First-principles data

## aluminum (space group Fm-3m), Cu substitutional (Cu_Al)
r2SCAN + defect scattering theory results
dρ_0/dc (c → 0): 0.852 μΩ cm per at.%

## α-Al2O3 (space group R-3c), Mg on Al's site, charge 0, spin 1/2, about C1 symmetry, nucleus: Al with 6 O at 1.83 to 2.05 Å, 2.05 Å from the atom with the most spin
HSE06 results
remark: the isotropic part lacks core polarization
smallest-magnitude principal component of A(²⁷Al): -7.36 MHz
principal ²⁷Al hyperfine coupling of second-largest magnitude: -9.65 MHz
largest-magnitude principal component of A(²⁷Al): -10.0 MHz

## gaseous InEtCl⁺, singlet, cation of: chloro(ethyl)indium
ωB97X-D3(BJ) results
zero-point vibrational energy: 1.821 eV

## amorphous oxide with a metal composition of In:Ga:Zn = 4:1:1, In atom (bonded to 6 O; 3.77 Å from the defect) at an O vacancy holding one H (charge +1; as H on metal; the missing O was bonded to 2 In and 2 Ga; nearest metals Ga at 1.8 Å, Ga at 2.0 Å, In at 2.3 Å, In at 2.4 Å and Ga at 3.4 Å)
LAK on r2SCAN geometries results
remark: such values missed their lab check, which had only other elements; a learned potential made the glass
¹¹⁵In NMR quadrupolar coupling parameter C_Q: -188 MHz

## a-InGaZnO4 obtained at a quenching rate of 270 K ps⁻¹, O atom (bonded to 1 In, 1 Ga and 2 Zn; 3.69 Å from the defect) at an O vacancy holding two H (charge 0; as two H on metals; the missing O was bonded to 2 In and 2 Ga; nearest metals Ga at 1.8 Å, In at 2.1 Å, Ga at 2.4 Å, In at 2.5 Å and In at 3.6 Å)
LAK on r2SCAN geometries results
remark: such values missed their lab check; a learned potential made the glass
¹⁷O NMR quadrupolar coupling parameter C_Q: 2.58 MHz

## polar orthorhombic Hf0.5Zr0.5O2 (space group 29) with cation-site Mg at 6.25% and compensating O vacancies on 3.12% of the O sublattice, (001) film at +2% biaxial strain, one quasi-random Hf15Zr15Mg2O62 cell
PBEsol results
remark: not checked against measurements
calculated VBM–CBM gap (counting any defect levels): 3.74 eV

## germanium-doped Hf0.5Zr0.5O2, monoclinic P21/c polymorph, 25% cation-site doping, stress-free, one quasi-random Hf12Zr12Ge8O64 cell
r2SCAN+rVV10 results
remark: the monoclinic phase is strongly distorted
orientationally averaged static dielectric constant, clamped cell: 21.4
lowest principal static dielectric constant at constant strain: 15.8
second-largest principal static permittivity at constant strain: 21.5
ε_max^S (static, largest principal value): 26.8

## zinc-blende ZnS, Sb on the S site (Sb_S)
r2SCAN results
Sb–Zn nearest-neighbour bond length for charge 0: 2.48 angstrom
off-center distance of the Sb dopant, charge state 0: 0.03 angstrom

## a-WO3 with 4.1 OH/nm² (W native oxide model), full inhibitor layer of ethanol (bound by EtOH + OH* → C2H5O* + H2O), 1.46 nm² cell, 3.4 molecules per nm²
optB88-vdW//r2SCAN+rVV10 results
remark: r2SCAN+rVV10 missed its lab check on layers' densities and losses; another form might fill its gaps; one patch of a glass that a learned potential made; this layer may not form
average reaction energy per molecule: -0.30 eV
re-adsorption reaction energy of the least strongly bound molecule: -0.05 eV

## 2L SnS2 with antiparallel AbC-AcB stacking order, sites lettered from the bottom, anions in capitals, in an applied vertical field D/ε0, positive upward, atoms held fixed, steps are vacuum above minus below, without the applied field's own drop
rev-vdW-DF2 results
remark: not checked against measurements
potential step ΔV under a vertical field of 2 V/nm: 1987.5 mV

## w-Al0.75Sc0.25N with 6.25% Zr and 2.08% compensating vacancies on the cation sublattice, (0001) film at -1% biaxial strain, one quasi-random Al32Sc12Zr3N48 cell
r2SCAN+rVV10 results
mean Born effective charge of nitrogen at right angles to the c axis: -2.76 e
average Born effective charge of N along the c axis: -2.95 e

## the gas-phase dissociation InOI⁺ (rearranged) → InO + I⁺
ωB97M-V//ωB97X-D3(BJ) results
remark: not checked against measurements
dissociation energy at 0 K: 4.58 eV

## single W adatom on the Mo_0.75In_0.25 top layer of Mo(110)
RPBE results
remark: not checked against measurements; the added element's arrangement is assumed
ΔE_hop, easy direction: 2.126 eV
adatom–surface atom exchange barrier, Eex: 2.074 eV

## WCl5···SiF(OSiH3)3 reactant complex on the gas-phase pathway to WCl4F + SiCl(OSiH3)3, doublet; second reactant: a molecular model of a fluoride; surface modeled: silica
ωB97X-D3(BJ) results
separation of the silicon and chlorine atoms between which the reaction forms a bond: 3.34 angstrom
Si-Cl Mayer bond order (bond formed by the reaction): 0.05

## Sb_Ir defect 4.4 Å below the Ir(111) surface
RPBE on rescaled rev-vdW-DF2 geometries results
remark: the same calculation in rev-vdW-DF2 missed its lab check on pure metals
substitution energy of Sb for Ir (Sb referenced to gas-phase SbH3 minus 3/2 H2, Ir to solid Ir): 0.32 eV

## InF3(01-12) facet, reaction InI2* + F* + HI(g) → InI3* + HF(g) at a top In atom (originally bonded to 6 F), 1.17 nm² cell
RPBE//r2SCAN+rVV10 results
remark: not checked against measurements; a state may be metastable
ligand uptake energy (negative = exothermic): 0.54 eV

## the aqueous cleavage of the Ge-H bond of GeH(GeH3)2-H (a cluster model of germanium) by HF with acetic acid, 3 further explicit waters, etchant at 1 mol/L, its parts already together, direct path with no adduct
ωB97M-V/SMD//B3LYP-D4 results
remark: this method missed its lab check; ωB97M-V's barriers for Ge and SiGe are far above those from measured etch rates
Gibbs free energy barrier at 25 °C (largest rise from the reactants or any preceding minimum): 134.9 kJ mol⁻¹
lg(k/s⁻¹) per bond from Eyring theory at 25 °C and c(preassociated etchant) = 1 mol/L: -10.8

## F-terminated Si(111) with one F per top-layer Si atom, etch step (*Si)3Si• + BCl3(g) → (*Si)3SiCl + BCl2(g) (the dangling bond taking Cl from BCl3), 1.15 nm² cell
r2SCAN+rVV10 results
r(Si–Cl) for the newly formed bond, product: 2.06 angstrom

## adsorbate-free In2O3(111) (bixbyite), reaction In* + 3 HCl(g) + pyridine(g) → In vacancy holding 3 H + InCl3(py)(g) (py = pyridine) at a top In atom (originally bonded to 5 O), 1.78 nm² cell
RPBE//r2SCAN+rVV10 results
remark: not checked against measurements; the last uptake includes an O atom's return to its site
total reaction energy per atom removed: -2.51 eV

## 4H-silicon carbide, C-As pair (C_i–As_Si), 4H polytype, charge 0, spin 1/2, on the hexagonal site of Si, about Cs symmetry, nucleus: C with 3 Si at 1.87 to 1.90 Å and 1 As at 1.90 Å, 3.0 Å from the atom with the most spin, mean of 2 alike
PBEsol on HSE06 geometries results
isotropic ¹³C hyperfine coupling constant: 26.7 MHz
b(¹³C) (where A∥ = a + 2b): 2.77 MHz
∫(ρ↑ − ρ↓) dV over the atom's Voronoi cell: 0.028 electrons

## amorphous SiO2 with 4.1 F per nm², reaction Mo(CO)6 → Mo(CO)5* + CO, 1.45 nm² cell
r2SCAN+rVV10 results
remark: one patch of a glass that a learned potential made; the slab has a lower form
d_Mo-F (new bond, product state): 2.51 angstrom

## Ga/Y co-substituted wurtzite AlN with cation-site fractions of 8.33% Ga and 8.33% Y, stress-free, one quasi-random Al40Ga4Y4N48 cell, single domain
LDA results
remark: not checked against measurements
elastic constant C11: 344 GPa
elastic constant C12: 143 GPa
elastic constant C13: 119 GPa
elastic constant C33: 324 GPa
elastic constant C44: 97 GPa

## reaction RuH2(PF3)4(g) + 1/2 [Al(N(CH3)2)3]2(g) → RuAl(s) + 3/2 HN(CH3)2(g) + 4 PF3(g) + 3/2 CH3NCH2(g) + H2(g)
r2SCAN+rVV10//rev-vdW-DF2 results
remark: this method missed its lab check, putting depositions too far uphill
electronic contribution to the reaction energy: 5.53 eV
reaction free energy ΔG(T = 200 °C, pi = 1 bar for each gas): 0.15 eV
reaction free energy ΔG(T = 300 °C, pi = 1 bar for each gas): -0.87 eV
reaction free energy ΔG(T = 400 °C, pi = 1 bar for each gas): -1.88 eV

## GaN (P63mc) with Mg on 2.08% of the Ga sites (9.2×10²⁰ cm⁻³), periodic array of neutral dopants, at the undoped r2SCAN lattice, no spin-orbit coupling
LAK on r2SCAN geometries results
remark: not checked against measurements
dopant-induced VB edge shift (host-core reference): 0.047 eV
retained spectral weight at the valence band maximum (VBM): 96 %
Mg character of the VBM: 0.3 %
doping-induced conduction band edge shift (aligned at the host cores): 0.076 eV
Bloch spectral weight of the CB edge: 99 %
percentage contribution of magnesium to the conduction band minimum (CBM): 0.2 %